{"formula": "thiophene adsorbed on bare monoclinic WO3(001)", "case": "non-dissociative adsorption, θ = 0.92 nm⁻²", "xc": "r2SCAN+rVV10", "Q_Bader(adsorbate), net [e]": 0.12, "VL shift upon adsorption [eV]": -0.52}